r2SCAN meta-GGA run on Na3Ba3Sb2Bi in P-62m finished: calculated direct band gap = 1.110 eV
HSE06+D3(BJ) run on Ti5SSe5Te4 in P3m1 finished: D(E) averaged from about 0.4 eV below to about 0.4 eV above E_F = 0.286 states/eV per atom
MACE-MPA-0 (machine-learned potential) run on ordered Mg0.5Cd0.5Co in P4/mmm (remark: not the ground state) finished: lowest zone-center optical phonon frequency (negative if imaginary) = -94.53 cm-1
r2SCAN meta-GGA run on PdLi8 in I4/mmm finished: E_f = -0.12 eV/atom